Calculated properties

self-standing TiO<sub>2</sub>(010) film of 6 cationic layers derived from the bulk brookite structure, orientation given for a 9.2 × 5.4 × 5.1 Å bulk cell, each surface carrying 2 adsorbed HF per 47 Å² by r²SCAN on r²SCAN+rVV10 geometries (remark: not checked against measurements; these methods wrongly put other TiO2 phases below rutile) → energy relative to bulk rutile (P42/mnm) and isolated HF at 0 K -27.3 meV per cation, ΔE<sub>bulk</sub> of the parent crystal vs. rutile (P42/mnm) -28.7 meV per cation